At the rev-vdW-DF2//r²SCAN+rVV10 level, the reaction AlBr2* + F* + SiBr4(g) → AlBr3* + SiFBr3(g) at a top Al atom (originally bonded to 4 F and 2 O) on amorphous AlOF model (1.39 nm² supercell with the surface rebuilt) (remark: not checked against measurements; a state may be metastable; one site of one small amorphous model) shows a reaction energy of the ligand's uptake of 0.52 eV.
According to r²SCAN + Boltzmann transport with a constant relaxation time, B1 TiC (r2SCAN-relaxed structure) (remark: this method missed its lab check on Hall coefficients for a constant mean free path; the mean Hall coefficient's sign depends on the scattering that is assumed) has an ordinary Hall effect (OHE) coefficient at 295 K (weak field, negative for electrons) of -0.921 ×10⁻¹⁰ m³/C.